Simulation summary

formula, symmetry, case, method, remark, result
BiSbAs2O8, No. 6, -, rVV10, -, hole mass (harmonic mean over directions) 0.963 m_e; shear modulus (Hill average) 26.50 GPa; Young's modulus (Hill average) 67.02 GPa; Poisson's ratio (Hill average) 0.265; longitudinal speed of sound in a polycrystal 3.850 km/s
AgThCuS3 (silver thorium copper sulfide), No. 63, on the lattice of KThCuS3, DFT-r2SCAN, doubtful, hole mass (harmonic mean over directions) 1.006 m_e
KLiBi2O6 (potassium lithium bismuth oxide), No. 146, -, DFT-PBEsol, doubtful, hole mass (harmonic mean over directions) 2.687 m_e
MoS2 (molybdenum sulfide), -, two-dimensional (2D) nanosheet, non-SCC DFTB+LJ (tight binding), -, hole mass (harmonic mean over directions) 0.695 m_e
MoSSe, No. 8, "-3.6% biaxial strain in the (100) plane, other dimensions held", PBE+D3(BJ), -, "hole mass (harmonic mean over directions) 1.055 m_e; energy relative to the unstrained cell 41.97 meV/atom; mean in-plane stress, positive in tension -10.64 GPa"
BaPb2As2O8, No. 1, -2% biaxial strain in the (010) plane, GLLB-SC, -, hole mass (harmonic mean over directions) 1.763 m_e
M'-YTaO4, No. 13, -1% biaxial strain in the (010) plane, DFT-PBE, -, "hole mass (harmonic mean over directions) 2.085 m_e; energy relative to the unstrained cell 2.629 meV/atom; mean in-plane stress, positive in tension -3.392 GPa"
SnSi3O8, No. 143, +1.5% biaxial strain in the (0001) plane, DFT-PBEsol, doubtful, hole mass (harmonic mean over directions) 2.063 m_e
Pb2ZrTiO6 (lead zirconium titanium oxide), No. 160, -1% uniaxial strain along [0001], DFT-PBEsol, -, "hole mass (harmonic mean over directions) 0.591 m_e; energy relative to the unstrained cell 0.797 meV/atom; uniaxial stress, positive in tension -1.662 GPa"
Sc3InN4 (scandium indium nitride), No. 65, +2.4% biaxial strain in the (001) plane, DFT (LDA), -, "hole mass (harmonic mean over directions) 0.331 m_e; energy relative to the unstrained cell 19.07 meV/atom; mean in-plane stress, positive in tension 10.68 GPa"
BaCO3, No. 62, -, DFT-PBE, -, hole mass (harmonic mean over directions) 2.250 m_e
ScGaO3 (scandium gallium oxide), No. 155, -, DFT-PBE, doubtful, hole mass (harmonic mean over directions) 1.449 m_e
GeSi4C5, No. 160, +1.5% biaxial strain in the (0001) plane, DFT (LDA), -, hole mass (harmonic mean over directions) 0.702 m_e
SiGe, No. 166, +0.75% biaxial strain in the (0001) plane, optB88-vdW, doubtful: the gap is so narrow that the bands may be inverted, hole mass (harmonic mean over directions) 0.066 m_e
Mo4Se5Te3, No. 156, -, PBE+D3(BJ), doubtful: the gap is so narrow that the bands may be inverted, hole mass (harmonic mean over directions) 1.269 m_e
WMo3O12 (tungsten molybdenum oxide), No. 6, -1.5% uniaxial strain along [100], rVV10, -, "hole mass (harmonic mean over directions) 1.734 m_e; energy relative to the unstrained cell 1.547 meV/atom; uniaxial stress, positive in tension -2.616 GPa"
K5LiSe3, P-62m, -, DFT-PBE, doubtful, hole mass (harmonic mean over directions) 2.649 m_e
Mg2CdZn3O6 (magnesium cadmium zinc oxide), No. 8, "-2.25% uniaxial strain along [001], other dimensions held", DFT-PBEsol, doubtful: two programs disagree under PBEsol, hole mass (harmonic mean over directions) 0.803 m_e
NaMg4LaP4 (sodium magnesium lanthanum phosphide), No. 10, -, BLYP+D3, -, hole mass (harmonic mean over directions) 0.373 m_e
ZrTiO4 (zirconium titanium oxide), No. 14, -, DFT-PBEsol, -, hole mass (harmonic mean over directions) 2.711 m_e
YNbO4 (yttrium niobium oxide), No. 14, -, revPBE, doubtful: the differences between the cells may be largely numerical noise or rounding, hole mass (harmonic mean over directions) 5.138 m_e
Sc2AlGaO6, R-3, at 15 GPa, rev-vdW-DF2, -, hole mass (harmonic mean over directions) 1.090 m_e
GeBi3SbTe7, P3m1, -, DFT-PBE, -, hole mass (harmonic mean over directions) 0.080 m_e
Ta3VO10 (tantalum vanadium oxide), No. 6, at 6 GPa, DFT (LDA), -, hole mass (harmonic mean over directions) 2.143 m_e
KI (potassium iodide), No. 225, -, SCAN, -, hole mass (harmonic mean over directions) 1.076 m_e
ScAlO3, I4/mcm, on the lattice of YAlO3, DFT-PBE, doubtful, hole mass (harmonic mean over directions) 1.118 m_e
Sb2Si2O7, No. 227, -, DFT-r2SCAN, doubtful, hole mass (harmonic mean over directions) 1.951 m_e
Pb2SbNbO6, No. 25, -, DFT-PBEsol, doubtful, hole mass (harmonic mean over directions) 1.576 m_e
Mg2ZnHgSTe3, Pmm2, "+1% biaxial strain in the (001) plane, other dimensions held", DFT-r2SCAN, -, "hole mass (harmonic mean over directions) 0.557 m_e; energy relative to the unstrained cell 1.742 meV/atom; mean in-plane stress, positive in tension 0.946 GPa"
WAs2O7, No. 14, +2.4% biaxial strain in the (010) plane, DFT (LDA), doubtful, hole mass (harmonic mean over directions) 3.049 m_e
Ga5Al2PAs6, R3m, -, SCAN, -, hole mass (harmonic mean over directions) 0.150 m_e
SnS2 (tin sulfide), No. 87, -0.75% uniaxial strain along [001], DFT (LDA), doubtful: the gap is so narrow that the bands may be inverted, hole mass (harmonic mean over directions) 0.951 m_e